Compound, Case, Method, Remark, "Transition-state level, with the zero of energy at the separated reactants [eV]", "ΔETS = ETS(with inhibitor) − ETS(without inhibitor), best site on each surface [eV]"
bare TiN(100), "reaction HfCl4 → HfCl3* + Cl* at a full inhibitor layer of butylphosphonic acid (bound by BuPO3H2 → PC4H10O3* + ½ H2; 5.6 per nm²), 1.78 nm² cell", optB88-vdW//r²SCAN+rVV10, "not checked against measurements; from a constrained structure, not a true saddle", 7.41, 9.25